At the PBEsol level, monoclinic InAl5GaP4Sb3 (space group Cm) shows a volume of 24.3 Å³/atom.

At the MACE-MPA-0 (machine-learned potential) level, triclinic CuAgCdSiSe2Te2 (space group P1) shows a volume of 27.7 Å³/atom.

According to HSE06, Y2Ir2Cu (space group Immm) (-1.5% uniaxial strain along [010]) has a lowest optical phonon at the zone centre (negative if imaginary) of 87.07 cm⁻¹.

According to vdW-DF2, La3Au3SbP2H3 (space group R3) (remark: without LO-TO splitting) has a highest zone-center phonon of 1126 cm-1.

At the r²SCAN level, CuHg2GaTe3S (space group Cm) (+3.6% biaxial strain in the (001) plane) shows an energy relative to the unstrained cell of 11.07 meV/atom and a mean in-plane stress, positive in tension of 1.638 GPa.

At the optB88-vdW level, monoclinic LiLaCoCu (space group C2) shows a calculated band gap of 0.00 eV.

At the PBEsol level, tetragonal HfZr4Ga (space group P4/mmm) (remark: without LO-TO splitting) shows a highest zone-center phonon of 200 cm-1.

At the TM level, monoclinic InAlSe2Te (space group Cm) (biaxially strained by +0.8% in the (001) plane) shows a density of states within about 0.2 eV of the Fermi level of 0.057 states/eV per atom.